Calculated properties

SG4 run on hexagonal Mg4IrPtAl2 (P-6m2) finished: density of electronic states g(E) within roughly 0.4 eV on either side of the Fermi level = 0.447 states/eV per atom
HISS run on cubic columbium carbide, antimony incorporated on the niobium sublattice, substituted fraction x = 1/16 finished: density of electronic states g(E) within roughly 0.4 eV on either side of the Fermi level = 0.274 states/eV per atom